Calculated properties

formula; case; method; remark; maximum depth d_max of Ar below the topmost host atom (negative above it) [Å]; distance of closest approach between the projectile and any Si atom [Å]; maximum Si recoil energy in the slab [eV]
pristine Si(100) in the p(2×2) asymmetric-dimer structure; one impact of a neutral 50 eV Ar atom, incident at 30° from the normal, on a line that passes 0.69 Å from Si at the top and 1.27 Å from Si 1.4 Å below the top, slab at 0 K; r2SCAN molecular dynamics; one trajectory, not a mean; 3.26; 1.41; 23.82